Simulation summary

LDA predicts that NbRhGe in F-43m, No. 216 has a volume of 16.8 Å³/atom.
LDA gives Al2B in P-3m1, No. 164 a volume of 12.4 Å³/atom.
PET-OMat-S (machine-learned potential) predicts that Hf2GaBi3 in P-4m2, No. 115 has a volume of 24.7 Å³/atom.
PBEsol gives MgCdZn2Se2S2 in C2, No. 5 a volume of 22.9 Å³/atom.